{"compound": "clean W(110) vs. a-Si3N4, σ(NH2) = 4.3 nm⁻², σ(NH) = 4.3 nm⁻²", "system": "initial uptake of Mo(CO)6 after the inhibitor methanesulfonic acid (100 Pa; a layer with a one-molecule gap in each cell wherever it stays), precursor gas at 10 Pa", "method": "transition-state theory on r2SCAN+rVV10 (no better than guessing on published processes)", "remark": "this method missed its lab check on sticking probabilities; first steps on ideal surfaces, not a film's selectivity; one patch of a glass that a learned potential made; the slab has a lower form; this approach missed its lab check on selectivity; uptake on Si3N4 may be too high; uptake on W(110) may be too low", "base-10 logarithm of the uptake rate on W(110) relative to Si3N4 at 150 °C": -2.5, "base-10 logarithm of the uptake rate on W(110) relative to Si3N4 at 250 °C": -2.5}